r²SCAN gives an Au atom occupying a Ti lattice site in tetragonal Ti2C (space group I4_1/amd) (1 in 16) a density of states within about 0.4 eV of the Fermi level of 0.632 states/eV per atom.